Calculated properties

With rVV10, we obtain for carbon ditelluride (P4_2/mnm) a volume per atom of 35 Å3/atom.
With DFT-PBEsol, we obtain for GaAl3N4 (C2/m) a volume per atom of 9 Å3/atom.